| Formula | Space group | System | Theory | Remark | Result |
|---|---|---|---|---|---|
| (110)-oriented half-Heusler MgPdSb surface | F-43m | t_film = 19.9 Å | HISS | - | calculated E_gap 0.00 eV |
| NaScPb2O6 | R3 | Pb-site In (site 1 of 2), substituted fraction x = 1/6 | DFT-PBEsol | - | net μ_spin per cell 1 μB; highest spin magnetic moment among all atomic sites 0.269 μB |
| Sr3YZn4 | P4/mmm | (110) surface, 13.2 Å film | DFT-r2SCAN | - | calculated E_gap 0.00 eV |
| (11-20)-oriented Al4P2AsSb surface | P3m1 | t_film = 10.0 Å | DFT-PBEsol | - | calculated Eg^dir 1.120 eV |
| (110)-oriented Sc2PtPd surface | Fm-3m | t_film = 9.2 Å | DFT-r2SCAN | - | work function Φ 3.65 eV |
| Ga2GeSe | I-42d | - | vdW-DF3-opt1 | doubtful: the gap is so narrow that the bands may be inverted | CBM effective mass 0.02 m₀ |
| InAlAsSb | R3m | neutral As self-interstitial, 28-atom simulation cell, with respect to the elemental phases | DFT-PBEsol | - | ΔEf 2.29 eV |
| (001)-oriented CuIn2Sb2 surface | P21/c | t_film = 11.2 Å | DFT-PBEsol | - | work function Φ 3.94 eV |
| BaPdCuSb2 | P4/nmm | neutral C interstitial, 30-atom cell | DFT (LDA) | - | DOS within ~0.4 eV of EF 0.404 states/eV per atom |
| (010)-oriented PdGa3Sn surface | P21/m | t_film = 3.9 Å | r2SCAN+SOC | doubtful: it includes the strain energy of another functional's geometry | surface energy γ 0.62 J m-2 |
| TeO2 | Pmc21 | - | RS-DDH | - | 50th-percentile optical transition energy 8.075 eV |
| RhCo2Ni | P3m1 | (11-20) surface, 3.8 Å film | DFT-HSE06 | - | calculated E_gap 0.00 eV |